First-principles data

We ran GGA-PBEsol on Ti7IrSi8 (Pm) (+1% biaxial strain in the (001) plane, other dimensions held) and found that its density of states within about 0.4 eV of the Fermi level is 0.502 states/eV per atom, its energy relative to the unstrained cell is 3.136 meV/atom and its mean in-plane stress, positive in tension is 3.731 GPa. When BaCoO2 (P3121) is calculated with vdW-DF2, the density of states within about 0.4 eV of the Fermi level is 0.513 states/eV per atom, the spin polarisation near the Fermi level is -96.22 % and the largest spin moment on one atom is 2.429 μB.